Calculated properties

DFT (r2SCAN) run on Mg2WRh3 in P4/mmm, Au dopant on a Rh site (Au_Rh) (next to 8 Mg and 4 Rh), substitution level 1/12 finished: density of states within about 0.4 eV of the Fermi energy = 0.538 states/eV per atom
r2SCAN+D3(BJ)-ATM run on Hf3CSb in Cmcm, O dopant on a C site (O_C), substitution level 1/6 finished: density of states within about 0.4 eV of the Fermi energy = 0.366 states/eV per atom
hybrid DFT (HSE06) run on ruthenium monoboride (RuB) in P-6m2, Pb dopant on a Ru site (Pb_Ru), substitution level 1/18 finished: density of states within about 0.4 eV of the Fermi energy = 0.229 states/eV per atom
DFT-PBEsol run on YZnSn in P63/mmc, In dopant on a Sn site (In_Sn), substitution level 1/12 finished: density of states within about 0.4 eV of the Fermi energy = 0.203 states/eV per atom
HISS run on Rh6Al2B in Fm-3m, Sn substituting for Al, 1 in 8 finished: density of states within about 0.4 eV of the Fermi energy = 0.381 states/eV per atom
v2-sregTM run on MgTiCu4 in F-43m, neutral Ti vacancy defect (Vac_Ti), supercell of 24 atoms finished: density of states within about 0.4 eV of the Fermi energy = 0.649 states/eV per atom
rev-vdW-DF2 run on SrAu2Ag2 in I4/mmm, Cu dopant on an Ag site (Cu_Ag), substitution level 1/10 finished: density of states within about 0.4 eV of the Fermi energy = 0.343 states/eV per atom
DFT (r2SCAN) run on SrPtSb in P-6m2 (remark: doubtful) finished: density of states within about 0.4 eV of the Fermi energy = 0.434 states/eV per atom
BLYP run on WCr2 in Fd-3m finished: density of states within about 0.4 eV of the Fermi energy = 1.315 states/eV per atom
DFT (r2SCAN) run on Sc5Hf3N8 in R-3m finished: density of states within about 0.4 eV of the Fermi energy = 0.197 states/eV per atom
TASK run on Hf2ZrNbS8 in Pm, neutral S vacancy defect (Vac_S) (site 1 of 8), supercell of 24 atoms finished: density of states within about 0.4 eV of the Fermi energy = 0.344 states/eV per atom
hybrid DFT (HSE06) run on LaIr2Al3 in Cmcm finished: density of states within about 0.4 eV of the Fermi energy = 0.377 states/eV per atom